Computed values

the acid dissociation [Pb(C5H7O2)(H2O)3]⁺ ⇌ [Pb(C5H7O2)(OH)] + 2 H2O + H⁺ in water (ligand, in any protonation state: acetylacetonate) was studied in r²SCAN-D4/SMD//B3LYP-D4 with no outer waters and a literature proton hydration energy (remark: the same calculation in ωB97M-V/SMD missed its lab check; the method's mean absolute error on like measurements is 4.0 log units), where its dissociation constant (pKa, 25 °C) equals 7.5.
The Zn-C pair (Zn_{Si}–C_{i}) in diamond cubic silicon (Fd-3m, No. 227) (overall spin moment 0 μB when the defect charge is 0, 1 μB when it is -1, metastable arrangement when it is -1) was studied in HSE06 (remark: it has rearranged away from the named sites; the same atoms are lower as another defect; one charge would lose its carrier to a band; such energies were too low in their lab check), where its classical (Franck-Condon) emission energy for radiative hole capture at charge -1 equals 1.11 eV.
The C-Si pair (C_{B}–Si_{B}) in cubic boron nitride (charge 0, atom: C with 3 N at 1.49 to 1.53 Å and 1 Si at 1.87 Å, part of the defect) was studied in r2SCAN, where its net Bader charge on C in the ground state equals 0.37 e.
Within r2SCAN, a Ga atom (bonded to 4 O; 2.31 Å from the defect) at interstitial H (charge +1; as a hydroxyl; nearest metals Ga at 2.3 Å, Ga at 2.5 Å, Zn at 2.6 Å, Ga at 2.6 Å and Zn at 3.1 Å) in amorphous oxide of Ga and Zn in the atomic ratio 5:1 (remark: such values missed their lab check; a learned potential made the glass) is found to have a quadrupole interaction constant C_Q of the ⁷¹Ga nucleus of -24.3 MHz and an electric field gradient asymmetry parameter of 0.56.
Ta diffusing interstitially in rhodium silicide (Pnma, No. 62) (lattice constants ordered as b < a < c) was studied in optB86b-vdW on r²SCAN geometries (remark: not checked against measurements), where its migration energy along [010] equals 1.15 eV, its migration barrier in all three dimensions equals 1.59 eV, its solution energy at the highest saddle point, relative to bulk Ta equals 4.76 eV, its relative energy of the true interstitial configuration, referenced to the most stable configuration with the atom on a host site equals 0.61 eV and its activation energy for migration as a true interstitial, with no stop on a host atom's site equals 0.57 eV.
substitutional Na on the Ti site in amorphous Ti35Al15N50 (avg. over sites) was studied in r2SCAN (remark: not checked against measurements; a learned potential made the glass), where its site-substitution energy against elemental bulk Na and Ti equals 1.90 eV.
HF2⁻-mediated Si–N bond breaking in the Si(OH)3-NHSiH3 cluster model of silicon nitride in water (associative pathway, 6 additional explicit waters, etchant concentration 1 mol/L) was studied in ωB97M-V/SMD//B3LYP-D4 (remark: this method missed its lab check; the change with temperature is unreliable; ωB97M-V's Si-N barriers are far below those from measured etch rates), where its maximum Gibbs energy rise from the reactants or any minimum to a later transition state at 80 °C equals 65.6 kJ/mol and its log10(k_Eyring/s⁻¹) per bond at 80 °C with 1 mol/L etchant equals 3.2.
An In atom (bonded to 6 O; 3.69 Å from the defect) at an O vacancy with one H 2.6 Å away (charge -1; as H on metal; the missing O was bonded to 1 In, 1 Ga and 1 Zn; the metals nearest to the vacant site are In at 1.5 Å, Ga at 1.6 Å, Ga at 2.6 Å, Ga at 3.5 Å and Ga at 3.6 Å) in amorphous InGaZnO4 (a-InGaZnO4) was studied in r2SCAN (remark: such values missed their lab check, which had only other elements; a learned potential made the glass; the structure isn't a minimum in HSE06; metals trap two of the electrons, and in HSE06 such forms are almost never as stable as charge +1), where its quadrupole coupling constant C_Q of ¹¹⁵In equals -107 MHz and its electric field gradient asymmetry parameter equals 0.35.
nitrogen diffusion along the CSL heterointerface of Ir(111) and O-terminated low-quartz SiO2(0001) (13:4 lattice match, 13.9° rotation, strains of -0.4% and -0.4% in SiO2) was studied in r2SCAN (remark: this method missed its lab check; an idealized interface; some host atoms leave their sites in the lowest form), where its Em(N_i) along [-101] equals 1.74 eV and its Em(N_i) along [1-21] equals 1.74 eV.
Within HSE06 on r²SCAN geometries, N-doped ZnSe (F-43m, 6.9×10²⁰ cm⁻³, 3.12% of Se sites substituted) (neutral dopants in a periodic supercell, undoped r2SCAN lattice parameters, without SOC) (remark: not checked against measurements) is found to have a Fermi level depth below the valence band maximum (undoped host, rigid-band approximation, same hole concentration) of 0.147 eV and a rigid-band DOS at EF of the host at the same p-type carrier concentration of 7.1e+21 per eV per cm³.
Within r2SCAN, the Si-Ti pair (Si_{Hf}–Ti_{Hf}) in monoclinic hafnia (P2_1/c, No. 14) (most stable geometry for each charge state) (remark: the supercell may bias an open shell's anisotropy; not checked against measurements) is found to have a minimum eigenvalue of the elastic dipole tensor P(q = -1), electron chemical potential at the VBM (positive for a defect that expands the host) of -9.5 eV, a P2 (principal elastic dipole components ordered P1 ≤ P2 ≤ P3, positive = expansive), q = -1, EF = E_VBM of -1.6 eV and a largest eigenvalue of the defect force-dipole tensor at charge -1, with the Fermi level at the valence band edge (positive when the defect expands the lattice) of 5.8 eV.
Within LAK on r²SCAN geometries, an O atom (bonded to 1 In, 2 Ga and 1 Zn at 2.00 to 2.19 Å) in amorphous oxide with a metal composition of In:Ga:Zn = 1:2:1 (defect-free quenched configuration #5) (remark: such values missed their lab check; a learned potential made the glass) is found to have an electric quadrupole coupling constant C_Q of the O-17 nucleus of -1.50 MHz.